## the aqueous conversion of [Hf(H3SiO4)(OH)2(H2O)3]⁺ (distorted octahedral, singlet, ligand bound by 1 O, protonated at O ×3) to [Hf(H3SiO4)(OH)2(H2O)4]⁺ (pentagonal bipyramidal, singlet, ligand bound by 1 O, protonated at O ×3), balanced by liquid water; ligand, in any protonation state: silicate
PBE0-D3(BJ)/SMD//B3LYP-D4 with no outer waters results
remark: not checked against measurements
standard Gibbs energy change at 25 °C: 25.3 kJ/mol

## wurtzite AlN (space group P6_3mc), pair made of a Hf-for-Al substitution and a Zn-for-Al substitution, charge -1, spin 1/2, about Cs symmetry, nucleus: Al with 4 N at 1.87 to 1.91 Å, 3.26 Å from the atom with the most spin
r2SCAN on HSE06 geometries results
quadrupole coupling eQVzz/h of ²⁷Al: 3.34 MHz
net spin on the atom (in its Voronoi cell): 0.011 electrons

## C on O's site with added H near the interface of amorphous Al2O3 on amorphous InGaZnO4, 0.1 Å into the amorphous InGaZnO4 from interface 2
HISS results
remark: one site in one model; shallow levels aren't counted; the passivant doesn't stay bonded at the defect; the defect moves or rebonds away from this site; includes a wider rearrangement of the stack; its depth differs with its charge
stable charge with the Fermi level at the VBM of amorphous InGaZnO4: 7 e
stable charge with the Fermi level at the CBM of amorphous InGaZnO4: -1 e

## an O vacancy with added NH near the interface of amorphous La2O3 on amorphous SiO2, 1.8 Å into the amorphous La2O3 from interface 1
TASK results
remark: one site in one model; a metastable level in HSE06; the glass itself may hold the carrier; the same calculation in HSE06 missed its lab check
transition level above valence band of amorphous La2O3 (+1/0): 0.41 eV
transition level above valence band of amorphous La2O3 (0/-1): 3.94 eV

## Br/Al(111) at a coverage of 4.8 atoms/nm², recoil ejection of AlBr2 from the surface, Al at z_top − 0.98 Å (z_top = highest atom), AlBr2 kicked as one unit along the outward normal, bonded to the surface via 1 Al-Al and 1 Al-Br, A = 0.83 nm², T = 0 K
r2SCAN results
mean Bader charge of the Br bonded to it (before the kick): -0.81 e

## amorphous In-Ga-Zn oxide (In:Ga:Zn = 1:3:2), O atom (bonded to 2 Ga and 1 Zn; 3.91 Å from the defect) at interstitial H (charge -1; as H on metal; nearest metals Ga at 1.6 Å, Zn at 1.8 Å, Ga at 3.1 Å, In at 3.2 Å and Ga at 3.3 Å)
HSE06 on r2SCAN geometries results
remark: such values missed their lab check; a learned potential made the glass; usually not the lowest form at this charge
quadrupole coupling C_Q of ¹⁷O: 6.14 MHz

## isolated Pt adatom at the B-type step (triangular microfacet) on Co(0001)
transition-state theory on RPBE results
remark: the same calculation in r2SCAN+rVV10 missed its lab check on barriers; the adatom is metastable, as it's lower once it enters or rearranges the surface; only a scale, as the barrier is under 3 kT
rate per path of hopping on the terrace (250 °C): 1.1e+11 s⁻¹
rate per path of hopping on the terrace (400 °C): 2.1e+11 s⁻¹

## hydroxylated (0001) surface of α-Al2O3 with a bridging OH density of 15.3 nm⁻², surface O atom (bonded to H and 2 Al, and to Al of the adsorbate; donating 2 H bonds to O; level with the adsorbate-free surface's top heavy atom; one of 2 alike) beside the adsorbed product of the step O-AlMe(OiPr)* + O3 → O-Al(OiPr)(OOOMe)* (earlier: AlMe2(OiPr) monomer binds at O-H and loses Me as CH4), at a coverage of 0.73/nm²
r2SCAN ΔSCF on r2SCAN+rVV10 geometries results
remark: its lab check passed, but had no case like this; the product may have lower forms
core-level O 1s binding energy (from the vacuum level of the adsorbate-free surface, calibrated to one measured line): 536.06 eV
core-level O 1s binding-energy shift (relative to the substrate's own line): 1.82 eV
initial-state part of the O 1s shift (relative to the substrate's own line): 1.22 eV
final-state (screening) part of the O 1s shift (relative to the substrate's own line): 0.60 eV

## Sr and Si co-doped wurtzite AlN (12.5% and 12.5% of cation sites, respectively), 0 GPa, one Al36Sr6Si6N48 quasirandom supercell, spatially uniform +P to −P switching through P6_3/mmc
r2SCAN results
remark: the same calculation in r2SCAN+rVV10 missed its lab check; real films switch at far lower fields
intrinsic coercive field from the path's steepest slope (forward): 43.1 MV/cm
intrinsic coercive field from the path's steepest slope (backward): 40.6 MV/cm

## gas-phase dissociative electron attachment e⁻ + SbMe2Ph → SbMePh + CH3⁻
ωB97M-V//ωB97X-D3(BJ) results
remark: not checked against measurements
thermochemical threshold energy at 0 K: 2.42 eV

## wurtzite AlN(0001) capacitor with short-circuited Pt(111) electrodes, 8 cation planes thick, fcc Pt strained to fit the film, abrupt single-domain model, with 1/3 N removed for each outermost cation at its top interface
TASK on r2SCAN+rVV10 geometries results
remark: not checked against measurements; an electrode reconstructed; such voltages were far off in lab checks, mostly with the wrong sign
built-in voltage (top electron barrier minus bottom, at zero displacement field): -1.53 V

## C1 W2 (space group P-31m), Pd at an interstitial site
optB86b-vdW on r2SCAN geometries results
remark: not checked against measurements
solution energy (against bulk Pd): 3.99 eV

## Nb_Al in NiAl(110) (Al/Ni-terminated, site depth 4.2 Å)
BEEF-vdW on rescaled rev-vdW-DF2 geometries results
remark: the same calculation in rev-vdW-DF2 missed its lab check on pure metals
substitution energy (Nb taken from solid Nb, Al returned to solid Al): 1.54 eV

## amorphous In-Ga-Zn-O (In:Ga:Zn = 3:2:1), In atom (with a share of the trapped electrons; neighbours O at 2.16, 2.18, 2.22, 2.33 and 2.50 Å; nearest metal In at 2.90 Å; 1.94 Å from the defect) at an O vacancy (charge 0; the missing O was bonded to 3 In; nearest metals In at 1.9 Å, In at 1.9 Å, In at 2.5 Å, In at 3.0 Å and Ga at 3.4 Å)
HSE06 ΔSCF on r2SCAN geometries results
remark: not checked against measurements; a learned potential made the glass
core-level In 3d binding-energy shift (relative to its element's mean in the defect-free film): -0.34 eV

## (2×2) adatom and rest-atom reconstruction of bare Si(111), In atom (in CH3In; bonded to C, and to 2 Si of the surface) of reacted InMe3 (split into CH3In (on Si) and 2 × CH3 (on Si)), at a coverage of 0.65/nm²
PBEsol ΔSCF on r2SCAN+rVV10 geometries results
remark: its lab check passed, but had no case like this; the real surface's full reconstruction is left out; its calibration, in a metal, may not carry over; other products may be lower
core-level In 3d5/2 binding energy (from the vacuum level of the adsorbate-free surface, calibrated to one measured line): 448.63 eV

## rutile TiO2 (space group P42/mnm), Ni on Ti's site, net spin 0 μB at charge 0 and 1 μB at charge -1
HSE06 results
remark: the same atoms are lower as another defect; the spin is unsure; a lower electronic state was found; depends on the cell's size; such energies were too low in their lab check
vertical emission energy if radiative (electron capture at charge 0): 1.90 eV